Calculated properties

amorphous InGaZnO4, interstitial H by DFT-HSE06 (remark: this method missed its lab check; a learned potential made the glass) => site-to-site standard deviation of the vertical transition level (-1 → 0) relative to the valence band maximum 0.60 eV